First-principles data

With r2SCAN, we obtain for a (010) slab of Nb1 P1 Ta2 (about 14 Å thick (on the ordered crystal's own axes)) a work function of 4.44 eV.
With LDA, we obtain for the (001) facet of As1 Ba1 In1 (#62) (9.5 Å film) a work function of 3.66 eV.
With PBEsol, we obtain for the (11-20) facet of Cl6 Mn1 Tl1 V1 (#149) (12.6 Å film) a work function of 5.43 eV.
With HSE06, we obtain for the (101) surface of BaAl2Si2 (I4/mmm) (8.0 Å film) a work function of 4.10 eV.
Calculations on the (110) facet of Al1 O1 Ti3 (#63) (11.6 Å film) with r2SCAN yield a work function of 3.47 eV.
With r2SCAN, we obtain for the (10-10) facet of Mg3 Pt1 Ru2 Sn3 (#189) (19.4 Å film) a work function of 4.17 eV.
Calculations on the (101) surface of Ru4CoAl5 (P4/mmm) (11.6 Å film) with LDA yield a work function of 4.20 eV.
With PBEsol, we obtain for the (10-10) facet of Nb1 V2 (#194) (13.1 Å film) a work function of 4.15 eV.
With r2SCAN+rVV10, we obtain for a 2D slab of Ge4 S6 Se1 Te1 (remark: doubtful) a work function of 5.42 eV.
Calculations on the (100) facet of Hf2 In3 Ti4 (#12) (20.7 Å film) with r2SCAN yield a work function of 3.86 eV.
With r2SCAN+D3(BJ), we obtain for the (010) facet of Pd1 Si1 Ti1 (#62) (3.7 Å film) a work function of 4.48 eV.
With r2SCAN+rVV10, we obtain for the (100) facet of La2 Ni4 P3 (#119) (7.9 Å film) a work function of 3.77 eV.
Calculations on the (100) facet of Ru1 Ti3 (#71) (9.2 Å film) with r2SCAN+SOC yield a work function of 3.45 eV.
With r2SCAN, we obtain for a (001) slab of Ca3 Ga1 In1 (about 8 Å thick ({110} on the underlying tetragonal axes)) a work function of 3.20 eV.
With HSE06, we obtain for the (100) facet of Au1 Ni1 Pd1 Ti1 (#119) (9.6 Å film) a work function of 4.43 eV.
With AM05, we obtain for the (110) facet of cubic Rb<sub>3</sub>Bi (#225) (9.5 Å film) (remark: doubtful) a work function of 1.69 eV.